Computed values

r2SCAN run on Cu-Au-Be compound CuAuBe2 (No. 225), (331)-oriented surface finished: work function φ = 4.77 eV
PBEsol run on V-W-Tc compound VWTc2 (No. 225), (331)-oriented surface finished: work function φ = 4.52 eV